Computed values

Within r2SCAN ΔSCF on r2SCAN+rVV10 geometries, an N atom (in C6H18HfN3; bonded to 2 H and Hf; accepting an H bond from N) of the adsorbed product of the step N-Hf(NEtMe)3* + NH3 → N-Hf(NH2)(NEtMe)2* + HNEtMe (earlier: Hf(NEtMe)4 binds at N-H and loses NEtMe as HNEtMe) on (0001)-oriented β-Si₃N₄ with surface concentrations of 6.0 × 10¹⁴ NH₂/cm² and 6.0 × 10¹⁴ NH/cm² (coverage 0.67 per nm²) (remark: its lab check passed, but had no case like this; the product may have lower forms) is found to have a core-level N 1s binding energy (from the vacuum level of the adsorbate-free surface, calibrated to one measured line) of 401.23 eV, a core-level N 1s binding-energy shift (relative to the substrate's own line) of 0.81 eV, an initial-state part of the N 1s shift (relative to the substrate's own line) of 0.09 eV and a final-state (screening) part of the N 1s shift (relative to the substrate's own line) of 0.72 eV.